Crystal & Symmetry & Functional & Result \\
\hline
C$_{3}$H$_{5}$AgOS$_{2}$ & No. 14 & r2SCAN+rVV10 & silver electric field gradient (V$_{zz}$) 10.7 ×10²¹ V/m²; asymmetry parameter of the electric field gradient at Ag 0.38; oxygen electric field gradient (V$_{zz}$) 16.0 ×10²¹ V/m²; asymmetry parameter of the electric field gradient at O 0.38; abs(C$_{Q}$) for O 9.93 MHz; highest nuclear quadrupole resonance frequency of oxygen 2.90 MHz \\
Sc2NiSn2 & C2/m & DFT-r2SCAN & nickel electric field gradient (V$_{zz}$) -2.37 ×10²¹ V/m²; asymmetry parameter of the electric field gradient at Ni 0.56; abs(C$_{Q}$) for Ni 9.27 MHz; highest nuclear quadrupole resonance frequency of nickel 4.87 MHz \\
C6H11NO2 & P21/c & r2SCAN+rVV10 & nitrogen electric field gradient (V$_{zz}$) -6.66 ×10²¹ V/m²; asymmetry parameter of the electric field gradient at N 0.23; abs(C$_{Q}$) for N 3.29 MHz; highest nuclear quadrupole resonance frequency of nitrogen 2.65 MHz \\
Na$_{3}$CrPu$_{2}$Te$_{6}$ (sodium chromium plutonium telluride) & No. 12 & r2SCAN+rVV10 & chromium electric field gradient (V$_{zz}$) -0.40 ×10²¹ V/m²; asymmetry parameter of the electric field gradient at Cr 0.54; abs(C$_{Q}$) for Cr 1.45 MHz; highest nuclear quadrupole resonance frequency of chromium 0.758 MHz \\
Y$_{2}$WO$_{6}$ (yttrium tungsten oxide) & No. 136 & DFT-r2SCAN & yttrium electric field gradient (V$_{zz}$) 6.17 ×10²¹ V/m²; asymmetry parameter of the electric field gradient at Y 0.28; tungsten electric field gradient (V$_{zz}$) 11.6 ×10²¹ V/m²; asymmetry parameter of the electric field gradient at W 0.43 \\
La$_{2}$V$_{3}$Si$_{4}$ (lanthanum vanadium silicide) & No. 14 & DFT-r2SCAN & lanthanum electric field gradient (V$_{zz}$) 15.8 ×10²¹ V/m²; asymmetry parameter of the electric field gradient at La 0.37; abs(C$_{Q}$) for La 78.6 MHz; highest nuclear quadrupole resonance frequency of lanthanum 16.6 MHz \\
LaPt2P2 & I4/mmm & DFT-r2SCAN & lanthanum electric field gradient (V$_{zz}$) -3.16 ×10²¹ V/m²; asymmetry parameter of the electric field gradient at La 0.00; abs(C$_{Q}$) for La 15.8 MHz; highest nuclear quadrupole resonance frequency of lanthanum 3.38 MHz \\
La$_{8}$Ge$_{3}$Te$_{4}$S & No. 166 & r2SCAN+rVV10 & germanium electric field gradient (V$_{zz}$) 1.07 ×10²¹ V/m²; asymmetry parameter of the electric field gradient at Ge 0.92; abs(C$_{Q}$) for Ge 5.05 MHz; highest nuclear quadrupole resonance frequency of germanium 0.782 MHz; sulfur electric field gradient (V$_{zz}$) 0.40 ×10²¹ V/m²; asymmetry parameter of the electric field gradient at S 0.00 \\
intermetallic Hf$_{5}$Mn$_{4}$Cu & No. 123 & DFT-r2SCAN & copper electric field gradient (V$_{zz}$) -3.16 ×10²¹ V/m²; asymmetry parameter of the electric field gradient at Cu 0.00; abs(C$_{Q}$) for Cu 16.8 MHz; highest nuclear quadrupole resonance frequency of copper 8.40 MHz \\
NaTlTiCl$_{6}$ (sodium thallium titanium chloride) & No. 149 & r2SCAN+rVV10 & sodium electric field gradient (V$_{zz}$) 0.31 ×10²¹ V/m²; asymmetry parameter of the electric field gradient at Na 0.00; abs(C$_{Q}$) for Na 0.785 MHz; highest nuclear quadrupole resonance frequency of sodium 0.393 MHz; thallium electric field gradient (V$_{zz}$) -0.97 ×10²¹ V/m²; asymmetry parameter of the electric field gradient at Tl 0.00 \\
ScHf$_{3}$C$_{2}$Se$_{2}$ & No. 156 & DFT-r2SCAN & scandium electric field gradient (V$_{zz}$) 0.53 ×10²¹ V/m²; asymmetry parameter of the electric field gradient at Sc 0.00; abs(C$_{Q}$) for Sc 2.80 MHz; highest nuclear quadrupole resonance frequency of scandium 0.601 MHz \\
Ba$_{2}$Sr$_{2}$As$_{2}$O & No. 139 & r2SCAN+rVV10 & oxygen electric field gradient (V$_{zz}$) 3.11 ×10²¹ V/m²; asymmetry parameter of the electric field gradient at O 0.00; abs(C$_{Q}$) for O 1.93 MHz; highest nuclear quadrupole resonance frequency of oxygen 0.578 MHz \\